Computed values

| Formula | Space group | Case | Method | Remark | Result |
|---|---|---|---|---|---|
| O(ads) on Ru(0001) predosed with O to 7.9 atoms per nm² | - | slab cell with a surface area of 1.02 nm² | optB88-vdW//rev-vdW-DF2 | the same calculation in rev-vdW-DF2 missed its lab check on clean surfaces | ΔE_form (ref. H2O(g) and H2(g)) 0.26 eV; adsorption energy relative to that on the clean surface (positive = destabilized) 0.95 eV |
| monoclinic zirconium dioxide | - | magnesium–vacancy defect pair (MgZr–VO), most favourable atomic arrangement for each defect charge | HSE06 hybrid DFT | the supercell may bias an open shell's anisotropy; a doubtful electronic state; not checked against measurements | change in charged-state formation energy at E_F = VBM, q = -1, hydrostatic ΔV/V = -1.5% -18 meV; change in charged-state formation energy at E_F = VBM, q = -1, hydrostatic ΔV/V = +1.5% 36 meV; change in defect formation energy at -2% biaxial strain in the (001) plane for charge state -1, with the Fermi level at the VBM 40 meV; change in defect formation energy at +2% biaxial strain in the (001) plane for charge state -1, with the Fermi level at the VBM -42 meV; formation energy relative to the unstrained crystal at -1% strain under [100] uniaxial stress, charge -1, Fermi energy at the valence band edge 42 meV; formation energy relative to the unstrained crystal at +1% strain under [100] uniaxial stress, charge -1, Fermi energy at the valence band edge -40 meV |
| gaseous ZrMeF | - | name: fluoro(methyl)zirconium | r²SCAN-D4//ωB97X-D3(BJ) | not checked against measurements; a ground state's spin is unsure | vertical ionisation energy (VIE) 6.87 eV; IE_ad 6.65 eV; vertical first electron affinity 0.68 eV; EA_ad 0.73 eV |
| amorphous multicomponent oxide with In, Ga and Zn cations in a mole ratio of 3:1:2 | - | Zn atom (bonded to 4 O; 3.35 Å from the defect) at interstitial H (charge -1; as H on metal; nearest metals Ga at 1.6 Å, In at 2.2 Å, Zn at 3.2 Å, Zn at 3.3 Å and Zn at 3.3 Å) | LAK on r²SCAN geometries | such values missed their lab check; a learned potential made the glass; usually not the lowest form at this charge | electric quadrupole interaction constant C_Q(⁶⁷Zn) 23.2 MHz |
| τ-Ni23B6 | - | - | RPBE//rev-vdW-DF2 | not checked against measurements | formation enthalpy -0.2 eV/atom |
| amorphous HfO2 with 6.7 OH per nm² | - | reaction O-H* + Hf(NMe2)4 → O-Hf(NMe2)3* + HNMe2 (first ligand exchange), 1.19 nm² cell | transition-state theory on ωB97M-V//r²SCAN+rVV10 | r2SCAN+rVV10 missed its lab check on barriers; a barrierless path may exist; a lower path may exist; one patch of a glass that a learned potential made | log10[k(100 °C)/s⁻¹], starting from the adsorbed state 7.5; log10[k(200 °C)/s⁻¹], starting from the adsorbed state 8.5; log10[k(300 °C)/s⁻¹], starting from the adsorbed state 9.2; log10[k(400 °C)/s⁻¹], starting from the adsorbed state 9.6 |
| one H2O molecule on free-standing monolayer h-BN with a divacancy | - | physisorbed | r²SCAN+rVV10 | the molecule can also react with the sheet | longest O-H bond length in the molecule 0.969 Å; maximum atomic displacement in the sheet 0.04 Å; net magnetic moment 0.00 Bohr magnetons |
| reaction Co(CO)3(NO)* → Co(CO)3* + NO* on Co/Si-terminated CoSi(100) precovered with 6.8 Cl per nm² | - | slab cell with a surface area of 1.17 nm² | harmonic transition-state theory on optB88-vdW//rev-vdW-DF2 | the same calculation in rev-vdW-DF2 missed its lab check on clean surfaces' barriers; the surface itself rearranges; a bond is so stretched that an adsorbate may be little more than its pieces; the layer rearranges into a higher form than its reference, and a lower one may exist; may be too fast, as any rise to the separated fragments isn't counted | log10(k_1/s⁻¹), forward step, T = 200 °C -0.3; log10(k_1/s⁻¹), forward step, T = 300 °C 2.0; log10(k_1/s⁻¹), forward step, T = 400 °C 3.6 |
| AuGa2 | Fm-3m | - | r²SCAN + SOC | not checked against measurements | ballistic conductance per unit area across the (001) plane 0.649 ×10¹⁵ S/m²; ballistic conductance per unit area across the (110) plane 0.661 ×10¹⁵ S/m²; ballistic conductance per unit area across the (111) plane 0.688 ×10¹⁵ S/m²; mean ballistic G/A, averaged over all planes 0.666 ×10¹⁵ S/m² |
| bare (110)-oriented molybdenum surface | - | O atom (in CH2O; bonded to C, and to 2 Mo of the surface) of the adsorbed product of the step OMe* → H2C=O* + H* (earlier: OMe is adsorbed alone), at a coverage of 0.89/nm² | RPBE ΔSCF on r²SCAN+rVV10 geometries | not checked against measurements; the product may have lower forms | core-level O 1s binding-energy shift (relative to O bonded to H and C in gaseous MeOH, after adding the adsorbate-free surface's work function) -3.38 eV |
| 4H-SiC (P63mc) with Ge on 0.781% of the Si sites (3.8×10²⁰ cm⁻³) | - | periodic array of neutral dopants, site beside 4 C (hexagonal), at the undoped r2SCAN lattice, site symmetry 3m, no spin-orbit coupling | TASK on r²SCAN geometries | not checked against measurements; another form is close in energy, and other methods may prefer it | dopant-induced VB edge shift (host-core reference) 0.003 eV; spectral weight P_Km(k) of the valence band edge state 100 %; germanium character of the valence band edge 0.3 %; shift of the conduction band minimum on doping, referenced to the host atomic cores 0.006 eV; band-unfolding weight of the CBM state 100 %; Ge character of the CBM 0.5 % |
| gas-phase reaction CH4 → CH3 + H | - | - | RPBE//PBE0-D3(BJ) | - | enthalpy change for the reaction at 298 K 416.9 kJ/mol |
| OH-terminated amorphous SiO2 (4.1 OH nm⁻²) | - | bis(ethylcyclopentadienyl)ruthenium adsorbed on a full inhibitor layer of butylphosphonic acid (bound by BuPO3H2 + OH* → PC4H10O3* + H2O; 3.4 per nm²), in-plane cell area 1.45 nm² | r²SCAN+rVV10 | one patch of a glass that a learned potential made; the slab has a lower form | shortest distance from the molecule's H to an inhibitor's O 2.53 Å; z-position of the precursor Ru relative to the top heavy atom of the undisturbed layer -0.5 Å; net charge of the adsorbed molecule by Bader charge analysis 0.02 e |
| gas-phase dissociative electron attachment e⁻ + TaCl4(SMe) → TaCl3(SMe)⁻ + Cl | - | - | B2GP-PLYP-D3(BJ)//ωB97X-D3(BJ) | not checked against measurements | thermochemical onset at 0 K 2.33 eV |
| Si(SiCl3)Cl2⁻ + SiCl3 channel of dissociative attachment to Si3Cl8 in the gas phase | - | parent molecule: octachlorotrisilane | ωB97M-V//ωB97X-D3(BJ) | not checked against measurements | thermochemical onset at 0 K 0.02 eV |
| Si0.5Ge0.5(100)-(2×1):H (one H bonded to each dimer atom) | - | band of the Hf-Si stretch of Si bonded to three Ge and Hf (mixed with the motion of the slab's own bonds; Hf-Cl stretch of Cl bonded to Hf; one mode per cell) at the reacting site after the step Si-H* + HfCl4 → Si-HfCl3* + HCl, 1.2 nm² per periodic cell | r²SCAN+rVV10 | one random arrangement of the alloy; the product may have lower forms; less sure, as it couples to atoms that were held | ω_harm 389 cm⁻¹; ν̃_harm with H replaced by ²H 389 cm⁻¹ |
| amorphous In-Ga-Zn oxide (In:Ga:Zn = 10:1:1) | - | O atom (bonded to 4 In at 2.15 to 2.32 Å), defect-free, quenched sample 3 | HSE06 on r²SCAN geometries | such values missed their lab check; a learned potential made the glass | ¹⁷O quadrupolar coupling constant C_Q -2.88 MHz |
| polar orthorhombic (Pca21) Hf0.5Zr0.5O2 with Ce on 6.25% of the cation sites | - | clamped to the polar phase's (111) plane at -3% biaxial strain, in its own lowest orientation, one quasi-random Hf15Zr15Ce2O64 cell | r²SCAN+rVV10 | not checked against measurements | short lattice constant of the pseudocubic cell 5.030 Å; second-longest pseudocubic lattice parameter 5.048 Å; longest pseudocubic lattice constant 5.194 Å |
| single F atom on a pristine freestanding h-BN monolayer | - | as landed | r²SCAN+rVV10 | - | guest harmonic frequency ω (highest mode, sheet held rigid) 590 cm⁻¹; ω_harm of the guest (2nd highest mode, fixed sheet) 267 cm⁻¹; 3rd highest guest harmonic frequency in the rigid-membrane approximation 185 cm⁻¹ |
| W (110), bare | - | bis(ethylbenzene)molybdenum adsorbed on a full inhibitor layer of trimethoxy(propyl)silane (bound by Si(nPr)(OMe)3 → SiC5H13O2* + CH2O* + ½ H2; 2.0 per nm²), in-plane cell area 1.48 nm² | transition-state theory on optB88-vdW//r²SCAN+rVV10 | not checked against measurements; the reference layer relaxed to a lower form; with estimated vibrations | E_a(molecular desorption, 250 °C) in the Arrhenius rate law 0.97 eV; log10 of the first-order rate constant for molecular desorption in s⁻¹ at 150 °C 6.9; log10 of the first-order rate constant for molecular desorption in s⁻¹ at 250 °C 9.1; log10 of the first-order rate constant for molecular desorption in s⁻¹ at 350 °C 10.6 |
| B- and P-doped silica glass with B:P:Si = 3:2:14 (simulated as Si28B6P4O75) | - | reaction Si-O + HF → Si-F + H-O of one molecule with one Si-O bond, one bond selected for low product energy, r = 1.61 Å, CN(attacked Si) = 4 O, CN(leaving O) = 1 B + 1 Si, angle at the leaving atom 130° | r²SCAN+rVV10 | this method missed its lab check on reaction energies; the glass is a bond-switching model | reaction free energy (25 °C, 1 bar of each gas) -0.25 eV; reaction free energy (400 °C, 1 bar of each gas) 0.30 eV; reaction free energy (900 °C, 1 bar of each gas) 1.00 eV |
| p(2×2) asymmetric-dimer reconstruction of clean Si(100) | - | surface Si atom (bonded to 3 Si, and to N of the adsorbate; 0.5 Å below the adsorbate-free surface's top heavy atom) beside intact adsorbed benzotriazole, at a coverage of 0.85/nm² | r²SCAN ΔSCF on r²SCAN+rVV10 geometries | its lab check passed, but had no case like this | Si 2p3/2 core-electron binding energy (CEBE) from the adsorbate-free substrate's vacuum level on a scale anchored to one measured line 105.14 eV; Si 2p3/2 binding energy shift relative to the substrate peak 0.90 eV; Si 2p3/2 CLS in the initial-state approximation, relative to the substrate peak 0.72 eV; final-state (screening) contribution to the Si 2p3/2 binding energy shift from the substrate line 0.18 eV |
| Ti(NH)_ads → Ti_ads + NH_ads step on the N/Ti-terminated TiN(100) surface | - | - | rev-vdW-DF2 | this method missed its lab check | activation energy from the adsorbed reactant 2.28 eV |
| gaseous CHCl=CHCl | - | name: (Z)-1,2-dichloroethylene | PBE0-D3(BJ)//ωB97X-D3(BJ) | - | vertical ionisation energy (VIE) 9.58 eV |
| gas-phase formation of Ti(NH2NH)Cl3 and HCl from TiCl4 and N2H4 by protonolysis | - | - | r²SCAN-D4//ωB97X-D3(BJ) | the same calculation in ωB97M-V missed its lab check on transition metals' reaction enthalpies | molar reaction enthalpy Δ_rH at T = 298 K 3.7 kJ/mol |
| the reaction Mo(C6H6)2(g) + 2 SiH4(g) → MoSi2(s) + 2 C6H6(g) + 4 H2(g) | - | - | CCSD(T) with measured sublimation enthalpies and rev-vdW-DF2's formation energy of the solid | - | ΔH_298K for the reaction -3.64 eV |
| the aqueous cleavage of the Hf-O bond of Hf(OH)3-OHf(OH)3 (a cluster model of HfO2) by Cl⁻ | - | 3 further explicit waters, etchant at 1 mol/L, a path on which the metal first binds the new group | PBE0-D3(BJ)/SMD//B3LYP-D4 | this method missed its lab check; the metal has fewer neighbors than in many solids, so may react far more easily than its film; the metal may hold too few waters; ωB97M-V's barriers on metals are below measured ones; forms with a further bridge, which can be much lower, were left out | overall free-energy barrier ΔG‡ (25 °C, largest climb from the reactants or any earlier minimum) 56.5 kJ/mol; log10 k (Eyring, per bond, k in s⁻¹, 25 °C, 1 M etchant) 2.9 |
| an isolated pair of neutral Y atoms | - | lowest electronic state found, relative to the separate atoms | scalar-relativistic LDA | not checked against measurements | interaction energy at a separation of 0.3 Å 9469.1 eV; interaction energy at a separation of 0.35 Å 6314.9 eV; interaction energy at a separation of 0.4 Å 4433.0 eV; interaction energy at a separation of 0.45 Å 3234.0 eV; interaction energy at a separation of 0.5 Å 2313.7 eV; interaction energy at a separation of 0.6 Å 1257.6 eV |
| amorphous multicomponent oxide with In, Ga and Zn cations in a mole ratio of 5:1:6 | - | H atom (neighbours Zn at 1.72 Å (which has 3 O), Zn at 1.79 Å (3 O); nearest O at 2.58 and 2.65 Å) with the most spin in its sphere at interstitial H (charge 0; as H on metal; nearest metals Zn at 1.7 Å, Zn at 1.8 Å, Ga at 2.9 Å, In at 3.0 Å and Zn at 3.1 Å) | HSE06 on r²SCAN geometries | a learned potential made the glass; the structure isn't a minimum in HSE06; this form is never the stable one in HSE06 | N_s↑ − N_s↓ in the atom's PAW sphere 0.187 electrons |
| non-crystalline Ga-Zn oxide of metal composition Ga:Zn = 2:1 | - | Ga atom (bonded to 4 O; 3.60 Å from the defect) at interstitial H (charge -1; as a hydroxyl; nearest metals Ga at 2.5 Å, Ga at 2.5 Å, Zn at 2.6 Å, Zn at 2.7 Å and Ga at 3.1 Å) | r2SCAN meta-GGA | such values missed their lab check; a learned potential made the glass; metals trap two of the electrons, and in HSE06 such forms are almost never as stable as charge +1; includes a lasting rearrangement of the glass; the sign means little, as η is near 1 | ⁷¹Ga quadrupole coupling constant (C_Q) -6.2 MHz; EFG asymmetry parameter η 0.91 |
| amorphous InGaZnO4 of low density (4.75 g/cm³) | - | In atom (neighbours O at 2.10, 2.11, 2.15, 2.17 and 2.29 Å; nearest metal Zn at 3.02 Å; 2.97 Å from the defect) at interstitial H (charge +1; as a hydroxyl; nearest metals Ga at 2.5 Å, In at 2.8 Å, In at 2.9 Å, In at 3.0 Å and In at 3.0 Å) | r2SCAN meta-GGA | not checked against measurements; a learned potential made the glass; includes a lasting rearrangement of the glass; without the cell's charged background, about 0.2 eV higher per unit of positive charge; with the core hole its sign may differ | In 1s binding energy shift in the initial-state approximation, relative to the In mean in the pristine film 0.58 eV; initial-state chemical shift of the In 1s XPS binding energy from the same atom's defect-free value 0.69 eV |
| S at the Σ9 (221)[1-10] symmetric tilt grain boundary in fcc Ir | - | occupying Ir lattice sites, 4.51 solutes per nm² | r2SCAN meta-GGA | - | closest S-Ir approach 2.29 Å; minimum S–S separation 2.72 Å; S solute Bader net charge -0.21 e; solute-induced expansion normal to the boundary (relative to the clean boundary) 0.02 Å |